* K2VBr6, (111) film, about 12 Å thick (on the ordered crystal's own axes), with Rb for the outermost K: r²SCAN (remark: doubtful: the average over energy may be far from the value at the Fermi level itself, and can even change the other way) density of states within about 0.2 eV of the Fermi energy 0.521 states/eV per atom
* CaCuAs (I41md), (110) surface, 5.8 Å film: HSEsol+SOC (remark: doubtful: this k-mesh is coarse for a metal) electron affinity 3.25 eV
* YTaN2O(110) (Pmc2_1), 12.5 Å film: GGA-PBEsol surface formation energy 1.49 J m⁻²
* IrBiSb (P-1), neutral antisite Bi on the Sb sublattice (Bi_Sb), 36-atom cell, from the pure elements: HSE06 E_f 0.69 eV
* La2Y2Sn2O (I4/mmm), neutral Y vacancy, 35-atom cell: r²SCAN density of states within about 0.4 eV of the Fermi energy 0.688 states/eV per atom
* AuAsO4(100) (I-4), 15.1 Å film: LDA electron affinity 6.44 eV
* NpPd2Ge2 (I4/mmm), (100) surface, 8.2 Å film: GGA-PBEsol work function Φ 4.07 eV
* Fe3Pt4Ni2(100) (C2/m), 11.8 Å film: GGA-PBEsol density of states within about 0.2 eV of the Fermi energy 1.056 states/eV per atom, degree of spin polarisation around EF -45.36 %
* ordered Ga0.75Al0.25As(11-20) (P3m1), 8.0 Å film: PBE0@PBE theoretical Eg^dir 2.999 eV; vs observed: Ga0.75Al0.25As (alloy, F-43m): band gap 1.81 eV (film, 300 K, direct, reflectivity)
* CsTiO6I(11-20) (P312), 5.2 Å film: r²SCAN+D3(BJ) electron affinity 4.30 eV
* ordered Mg0.5Zn0.5O (Cmmm), N at the O position (N_O) (site 3 of 4), 1 in 12: r²SCAN+D3(BJ) (remark: doubtful: the moment doesn't fit the electron count, so bands are partly filled on this k-mesh) net spin magnetisation per cell 0.875 μB, largest on-site spin moment 0.371 μB
* BaAl2Sn2 (I4/mmm), (100) surface, 7.0 Å film: PET-OMat-S (machine-learned potential) surface formation energy 0.49 J m⁻²
* ordered Rb0.5K1.5AuSb (Pm), neutral Au vacancy defect (Vac_Au), 32-atom cell: PBEsol+D3(BJ) theoretical largest spacing between adjacent energy levels near the Fermi level 0.697 eV, theoretical E_gap (HOMO-LUMO) 0.000 eV
* TiSn3S2Se6, Te at the S position (Te_S) (next to 2 Sn and 1 Ti) in a sheet, 12.5% Te: r²SCAN valence band maximum below the vacuum level 6.20 eV
* Hf4MoGe3(101) (I4/mcm), 9.3 Å film: r²SCAN density of states within about 0.2 eV of the Fermi energy 0.610 states/eV per atom
* Co3Si(101) (I4/mcm), 8.0 Å film: HSEsol (remark: doubtful) work function Φ 5.01 eV